Relaxed structures from a DFT study of the reaction As (adatom) + Sb (top layer) → As (top layer) + Sb (adatom) (incorporation of an adatom) on clean GaSb(110)

They can include metastable forms and reference structures, such as a clean host or a free molecule. Learned potentials proposed many of the starting structures, and made any amorphous part.

A slab (AsGa30H12Sb30, net moment 1 μB), relaxed in r2SCAN+rVV10 with the first 24 atoms held:
73
Lattice="12.9505 0 0 0 12.2098 0 0 0 25" pbc="T T F"
H 2.158 3.586 6
H 6.475 3.586 6
H 10.792 3.586 6
H 2.158 9.691 6
H 6.475 9.691 6
H 10.792 9.691 6
H 0 0.906 6.123
H 4.317 0.906 6.123
H 8.634 0.906 6.123
H 0 7.011 6.123
H 4.317 7.011 6.123
H 8.634 7.011 6.123
Ga 0 0 7.404
Ga 4.317 0 7.404
Ga 8.634 0 7.404
Sb 2.158 4.579 7.404
Sb 6.475 4.579 7.404
Sb 10.792 4.579 7.404
Ga 0 6.105 7.404
Ga 4.317 6.105 7.404
Ga 8.634 6.105 7.404
Sb 2.158 10.684 7.404
Sb 6.475 10.684 7.404
Sb 10.792 10.684 7.404
Ga 2.158 2.958 9.507
Ga 6.488 2.973 9.525
Ga 10.778 2.974 9.525
Ga 2.158 9.068 9.493
Ga 6.486 9.083 9.528
Ga 10.781 9.083 9.528
Sb 8.633 1.435 9.586
Sb 4.331 1.456 9.573
Sb 12.937 1.457 9.573
Sb 8.634 7.532 9.596
Sb 4.326 7.553 9.565
Sb 12.942 7.553 9.565
Sb 2.159 10.657 11.616
Sb 6.476 4.43 11.746
Sb 10.791 4.43 11.746
Sb 2.158 4.463 11.684
Ga 4.338 5.971 11.657
Ga 8.633 5.973 11.727
Ga 12.929 5.97 11.656
Sb 6.487 10.6 11.726
Sb 10.781 10.601 11.725
Ga 4.339 12.152 11.719
Ga 12.929 12.153 11.719
Ga 8.634 12.167 11.77
Ga 2.157 9.035 13.669
Sb 0.012 7.508 13.765
Sb 4.303 7.509 13.767
Sb 0.024 1.456 13.918
Sb 4.293 1.455 13.919
Sb 8.634 1.529 13.944
Sb 8.633 7.533 13.865
Ga 6.456 9.048 13.895
Ga 10.81 9.049 13.895
Ga 2.159 3.078 13.962
Ga 6.437 3.066 14.077
Ga 10.831 3.069 14.078
Ga 4.427 11.588 15.537
Ga 12.838 11.589 15.537
Ga 8.633 11.655 15.527
Ga 8.635 5.598 15.654
Ga 0.243 5.846 15.803
Ga 4.075 5.835 15.796
As 2.157 4.289 16.084
Sb 2.157 10.254 16.064
Sb 6.527 10.268 16.295
Sb 10.739 10.268 16.295
Sb 6.346 4.45 16.37
Sb 10.925 4.453 16.371
Sb 2.16 7.464 17.154

A slab (AsGa30H12Sb30, net moment 1 μB), relaxed in r2SCAN+rVV10 with the first 24 atoms held:
73
Lattice="12.9505 0 0 0 12.2098 0 0 0 25" pbc="T T F"
H 2.158 3.586 6
H 6.475 3.586 6
H 10.792 3.586 6
H 2.158 9.691 6
H 6.475 9.691 6
H 10.792 9.691 6
H 0 0.906 6.123
H 4.317 0.906 6.123
H 8.634 0.906 6.123
H 0 7.011 6.123
H 4.317 7.011 6.123
H 8.634 7.011 6.123
Ga 0 0 7.404
Ga 4.317 0 7.404
Ga 8.634 0 7.404
Sb 2.158 4.579 7.404
Sb 6.475 4.579 7.404
Sb 10.792 4.579 7.404
Ga 0 6.105 7.404
Ga 4.317 6.105 7.404
Ga 8.634 6.105 7.404
Sb 2.158 10.684 7.404
Sb 6.475 10.684 7.404
Sb 10.792 10.684 7.404
Ga 2.158 2.963 9.494
Ga 6.475 2.98 9.524
Ga 10.792 2.98 9.524
Ga 2.158 9.074 9.518
Ga 6.48 9.067 9.514
Ga 10.787 9.067 9.514
Sb 4.323 1.448 9.574
Sb 12.944 1.448 9.574
Sb 8.634 1.458 9.571
Sb 0.002 7.544 9.583
Sb 4.315 7.544 9.583
Sb 8.634 7.536 9.583
Sb 2.158 4.472 11.671
Sb 6.471 4.477 11.724
Sb 10.796 4.477 11.724
Ga 4.322 6.017 11.73
Ga 8.634 6.007 11.728
Ga 12.945 6.017 11.73
Sb 2.158 10.598 11.699
Sb 6.507 10.577 11.699
Sb 10.76 10.578 11.699
Ga 4.344 12.09 11.682
Ga 12.923 12.09 11.682
Ga 8.634 12.154 11.714
Ga 2.158 2.705 13.665
Sb 4.32 7.596 13.841
Sb 12.947 7.596 13.84
Sb 4.404 1.389 13.865
Sb 12.863 1.388 13.864
Sb 8.634 1.487 13.883
Sb 8.634 7.545 13.883
Ga 2.159 9.116 13.908
Ga 6.484 9.107 13.923
Ga 10.783 9.107 13.923
Ga 6.483 3.059 13.986
Ga 10.785 3.059 13.986
As 2.159 4.545 15.328
Ga 8.633 11.669 15.539
Ga 8.634 5.565 15.623
Ga 4.325 11.605 15.558
Ga 12.942 11.605 15.559
Ga 0.052 5.81 15.751
Ga 4.264 5.811 15.753
Sb 6.398 4.309 16.338
Sb 10.87 4.306 16.34
Sb 2.158 10.323 16.298
Sb 6.499 10.343 16.299
Sb 10.768 10.343 16.298
Sb 2.158 5.904 17.565

A slab (AsGa30H12Sb30, net moment 1 μB), relaxed in r2SCAN+rVV10 with the first 24 atoms held:
73
Lattice="12.9505 0 0 0 12.2098 0 0 0 25" pbc="T T F"
H 2.158 3.586 6
H 6.475 3.586 6
H 10.792 3.586 6
H 2.158 9.691 6
H 6.475 9.691 6
H 10.792 9.691 6
H 0 0.906 6.123
H 4.317 0.906 6.123
H 8.634 0.906 6.123
H 0 7.011 6.123
H 4.317 7.011 6.123
H 8.634 7.011 6.123
Ga 0 0 7.404
Ga 4.317 0 7.404
Ga 8.634 0 7.404
Sb 2.158 4.579 7.404
Sb 6.475 4.579 7.404
Sb 10.792 4.579 7.404
Ga 0 6.105 7.404
Ga 4.317 6.105 7.404
Ga 8.634 6.105 7.404
Sb 2.158 10.684 7.404
Sb 6.475 10.684 7.404
Sb 10.792 10.684 7.404
Ga 2.154 2.968 9.514
Ga 6.472 2.96 9.516
Ga 10.793 2.964 9.516
Ga 2.155 9.087 9.523
Ga 6.474 9.081 9.515
Ga 10.801 9.086 9.526
Sb -0.001 1.437 9.585
Sb 4.31 1.441 9.575
Sb 8.637 1.437 9.584
Sb 0.003 7.555 9.576
Sb 4.313 7.559 9.572
Sb 8.636 7.566 9.557
Sb 2.159 4.467 11.702
Sb 6.461 4.474 11.695
Sb 10.788 4.507 11.68
Ga 0.015 6.019 11.707
Ga 4.307 6.014 11.694
Ga 8.612 6.001 11.65
Sb 2.153 10.583 11.725
Sb 6.475 10.591 11.7
Sb 10.81 10.561 11.741
Ga -0.001 12.135 11.743
Ga 4.313 12.117 11.709
Ga 8.65 12.108 11.721
Sb 8.609 7.516 13.787
Sb 4.323 7.555 13.848
Sb 4.326 1.456 13.859
Sb 8.621 1.476 13.859
Sb 12.916 1.518 13.886
Ga 2.18 3.011 13.947
Ga 6.469 3.024 13.932
Ga 10.732 3.087 13.922
Sb 0.017 7.502 13.899
Ga 2.149 9.084 13.938
Ga 6.486 9.097 13.902
Ga 10.775 9.037 13.953
Ga 0.329 5.427 15.495
Ga 4.346 5.502 15.466
Ga 4.313 11.651 15.525
Ga 8.62 11.662 15.522
Ga 12.94 11.678 15.518
Ga 8.411 5.969 15.901
As 2.357 4.272 16.077
Sb 6.484 4.239 16.308
Sb 6.474 10.35 16.265
Sb 2.144 10.379 16.278
Sb 10.781 10.362 16.273
Sb 11.208 4.069 16.384
Sb 10.364 6.566 17.464

A slab (AsGa30H12Sb30, net moment 1 μB), relaxed in r2SCAN+rVV10 with the first 24 atoms held:
73
Lattice="12.9505 0 0 0 12.2098 0 0 0 25" pbc="T T F"
H 2.158 3.586 6
H 6.475 3.586 6
H 10.792 3.586 6
H 2.158 9.691 6
H 6.475 9.691 6
H 10.792 9.691 6
H 0 0.906 6.123
H 4.317 0.906 6.123
H 8.634 0.906 6.123
H 0 7.011 6.123
H 4.317 7.011 6.123
H 8.634 7.011 6.123
Ga 0 0 7.404
Ga 4.317 0 7.404
Ga 8.634 0 7.404
Sb 2.158 4.579 7.404
Sb 6.475 4.579 7.404
Sb 10.792 4.579 7.404
Ga 0 6.105 7.404
Ga 4.317 6.105 7.404
Ga 8.634 6.105 7.404
Sb 2.158 10.684 7.404
Sb 6.475 10.684 7.404
Sb 10.792 10.684 7.404
Ga 2.163 2.968 9.514
Ga 6.475 2.966 9.517
Ga 10.795 2.96 9.515
Ga 2.163 9.086 9.523
Ga 6.466 9.087 9.527
Ga 10.793 9.081 9.515
Sb 0.007 1.442 9.574
Sb 4.319 1.438 9.585
Sb 8.629 1.437 9.584
Sb 0.003 7.559 9.571
Sb 4.314 7.553 9.577
Sb 8.631 7.566 9.557
Sb 2.158 4.468 11.702
Sb 6.48 4.507 11.684
Sb 10.806 4.475 11.693
Ga 0.01 6.014 11.693
Ga 4.303 6.019 11.71
Ga 8.654 6.002 11.652
Sb 2.163 10.581 11.725
Sb 6.456 10.559 11.743
Sb 10.792 10.592 11.698
Ga 0.004 12.117 11.708
Ga 4.317 12.134 11.743
Ga 8.615 12.107 11.721
Sb 8.658 7.518 13.788
Sb 12.943 7.556 13.847
Sb 4.349 1.519 13.883
Sb 8.644 1.478 13.857
Sb 12.939 1.456 13.857
Ga 2.134 3.011 13.947
Ga 10.797 3.025 13.931
Ga 6.533 3.088 13.928
Sb 4.3 7.497 13.904
Ga 2.17 9.081 13.938
Ga 10.782 9.098 13.899
Ga 6.491 9.036 13.958
Ga 3.986 5.419 15.496
Ga 12.917 5.502 15.464
Ga 0.002 11.65 15.523
Ga 4.324 11.681 15.517
Ga 8.645 11.665 15.52
Ga 8.855 5.975 15.904
As 1.954 4.271 16.076
Sb 10.78 4.24 16.306
Sb 2.171 10.378 16.277
Sb 6.484 10.368 16.274
Sb 10.791 10.351 16.263
Sb 6.048 4.057 16.393
Sb 6.895 6.557 17.458

A slab (AsGa30H12Sb30, net moment 1 μB), relaxed in r2SCAN+rVV10 with the first 24 atoms held:
73
Lattice="12.9505 0 0 0 12.2098 0 0 0 25" pbc="T T F"
H 2.158 3.586 6
H 6.475 3.586 6
H 10.792 3.586 6
H 2.158 9.691 6
H 6.475 9.691 6
H 10.792 9.691 6
H 0 0.906 6.123
H 4.317 0.906 6.123
H 8.634 0.906 6.123
H 0 7.011 6.123
H 4.317 7.011 6.123
H 8.634 7.011 6.123
Ga 0 0 7.404
Ga 4.317 0 7.404
Ga 8.634 0 7.404
Sb 2.158 4.579 7.404
Sb 6.475 4.579 7.404
Sb 10.792 4.579 7.404
Ga 0 6.105 7.404
Ga 4.317 6.105 7.404
Ga 8.634 6.105 7.404
Sb 2.158 10.684 7.404
Sb 6.475 10.684 7.404
Sb 10.792 10.684 7.404
Ga 2.163 2.955 9.508
Ga 6.482 2.972 9.524
Ga 10.786 2.965 9.517
Sb 12.946 7.571 9.548
Ga 2.162 9.078 9.51
Ga 6.479 9.091 9.529
Ga 10.782 9.088 9.528
Sb 4.327 1.442 9.575
Sb 8.632 1.431 9.59
Sb 12.943 1.441 9.58
Sb 4.324 7.558 9.572
Sb 8.629 7.553 9.582
Ga 0.019 6.007 11.634
Sb 2.169 4.479 11.674
Sb 6.474 4.468 11.723
Sb 10.799 4.506 11.682
Ga 4.324 6.014 11.696
Ga 8.621 6.016 11.717
Sb 2.154 10.601 11.683
Sb 6.472 10.573 11.742
Sb 10.785 10.557 11.748
Ga 4.316 12.12 11.711
Ga 8.637 12.118 11.746
Ga 12.937 12.119 11.719
Sb 0.034 7.512 13.773
Sb 0.027 1.482 13.863
Sb 4.294 1.466 13.858
Sb 8.684 1.509 13.878
Ga 2.16 3.063 13.927
Ga 10.866 3.085 13.924
Sb 8.625 7.505 13.906
Sb 4.28 7.552 13.853
Ga 2.14 9.114 13.88
Ga 6.466 2.981 13.952
Ga 10.818 9.035 13.967
Ga 6.474 9.066 13.961
Ga 4.105 5.5 15.469
Ga 0.013 11.668 15.524
Ga 4.314 11.657 15.52
Ga 8.651 11.676 15.518
Ga 8.365 5.483 15.57
Ga 0.338 5.883 15.809
As 2.116 4.273 16.084
Sb 6.22 4.225 16.318
Sb 2.156 10.347 16.254
Sb 6.486 10.393 16.282
Sb 10.808 10.365 16.283
Sb 10.418 4.056 16.389
Sb 11.443 6.452 17.503

A slab (AsGa30H12Sb30, net moment 1 μB), relaxed in r2SCAN+rVV10 with the first 24 atoms held:
73
Lattice="12.9505 0 0 0 12.2098 0 0 0 25" pbc="T T F"
H 2.158 3.586 6
H 6.475 3.586 6
H 10.792 3.586 6
H 2.158 9.691 6
H 6.475 9.691 6
H 10.792 9.691 6
H 0 0.906 6.123
H 4.317 0.906 6.123
H 8.634 0.906 6.123
H 0 7.011 6.123
H 4.317 7.011 6.123
H 8.634 7.011 6.123
Ga 0 0 7.404
Ga 4.317 0 7.404
Ga 8.634 0 7.404
Sb 2.158 4.579 7.404
Sb 6.475 4.579 7.404
Sb 10.792 4.579 7.404
Ga 0 6.105 7.404
Ga 4.317 6.105 7.404
Ga 8.634 6.105 7.404
Sb 2.158 10.684 7.404
Sb 6.475 10.684 7.404
Sb 10.792 10.684 7.404
Ga 2.159 2.955 9.488
Ga 6.484 2.983 9.533
Ga 10.784 2.968 9.52
Ga 2.168 9.073 9.515
Ga 6.481 9.09 9.527
Ga 10.775 9.076 9.521
Sb 4.327 1.44 9.589
Sb 8.626 1.427 9.595
Sb 12.945 1.441 9.557
Sb 4.332 7.563 9.57
Sb 8.626 7.551 9.58
Sb 12.945 7.57 9.564
Sb 2.171 4.546 11.608
Ga 12.935 12.045 11.625
Sb 6.502 4.512 11.722
Sb 10.795 4.504 11.696
Ga 4.341 6.041 11.709
Ga 12.94 6.056 11.707
Sb 10.773 10.544 11.732
Sb 2.164 10.551 11.712
Ga 4.316 12.093 11.716
Ga 8.617 12.083 11.732
Ga 8.663 6.066 11.754
Sb 6.455 10.527 11.761
Sb 12.948 1.397 13.695
Ga 2.106 2.926 13.663
Sb 4.308 1.447 13.854
Sb 8.646 1.454 13.857
Ga 6.471 2.968 13.891
Ga 10.832 2.962 13.857
Sb 4.237 7.492 13.936
Sb 8.694 7.603 13.943
Sb 12.949 7.616 13.876
Ga 6.456 9.032 14.017
Ga 2.156 9.179 14.018
Ga 10.842 9.264 14.107
Ga 12.835 5.534 15.446
Ga 4.226 5.376 15.551
Ga 8.594 5.528 15.558
Ga 4.376 11.664 15.572
Ga 8.754 11.7 15.598
As 1.952 4.216 15.79
Ga 0.261 0.175 15.984
Sb 6.435 4.151 16.307
Sb 10.781 4.154 16.276
Sb 6.559 10.406 16.302
Sb 2.162 10.502 16.311
Sb 11.043 10.705 16.381
Sb 1.023 2.327 17.528

A slab (AsGa30H12Sb30, net moment 1 μB), relaxed in r2SCAN+rVV10 with the first 24 atoms held:
73
Lattice="12.9505 0 0 0 12.2098 0 0 0 25" pbc="T T F"
H 2.158 3.586 6
H 6.475 3.586 6
H 10.792 3.586 6
H 2.158 9.691 6
H 6.475 9.691 6
H 10.792 9.691 6
H 0 0.906 6.123
H 4.317 0.906 6.123
H 8.634 0.906 6.123
H 0 7.011 6.123
H 4.317 7.011 6.123
H 8.634 7.011 6.123
Ga 0 0 7.404
Ga 4.317 0 7.404
Ga 8.634 0 7.404
Sb 2.158 4.579 7.404
Sb 6.475 4.579 7.404
Sb 10.792 4.579 7.404
Ga 0 6.105 7.404
Ga 4.317 6.105 7.404
Ga 8.634 6.105 7.404
Sb 2.158 10.684 7.404
Sb 6.475 10.684 7.404
Sb 10.792 10.684 7.404
Ga 2.158 2.962 9.504
Ga 6.472 2.983 9.523
Ga 10.795 2.982 9.523
Ga 2.159 9.07 9.515
Ga 6.482 9.065 9.513
Ga 10.785 9.065 9.513
Sb 4.322 1.447 9.576
Sb 12.945 1.447 9.576
Sb 8.633 1.47 9.56
Sb 0 7.544 9.58
Sb 4.317 7.544 9.58
Sb 8.634 7.534 9.583
Sb 2.158 4.453 11.712
Sb 6.465 4.475 11.723
Sb 10.802 4.475 11.723
Ga 0.004 6.017 11.728
Ga 4.312 6.017 11.727
Ga 8.634 5.998 11.723
Sb 2.158 10.593 11.695
Sb 6.512 10.593 11.685
Sb 10.756 10.593 11.684
Ga 4.34 12.089 11.684
Ga 12.927 12.089 11.683
Ga 8.634 12.167 11.695
Ga 2.16 2.692 13.828
Sb 4.347 7.631 13.819
Sb 12.918 7.632 13.82
Sb 4.398 1.361 13.879
Sb 12.871 1.363 13.878
Sb 8.634 1.478 13.872
Sb 8.633 7.553 13.868
Ga 2.158 9.112 13.904
Ga 6.504 9.137 13.912
Ga 10.762 9.139 13.912
Ga 6.477 3.036 13.972
Ga 10.791 3.036 13.973
As 2.159 4.873 14.885
Ga 8.633 11.675 15.545
Ga 8.633 5.567 15.594
Ga 4.341 11.575 15.571
Ga 12.927 11.577 15.57
Ga 0.007 5.825 15.723
Ga 4.311 5.828 15.722
Sb 6.413 4.297 16.319
Sb 10.852 4.298 16.319
Sb 2.158 10.302 16.298
Sb 6.518 10.326 16.312
Sb 10.75 10.327 16.312
Sb 2.163 6.11 17.41
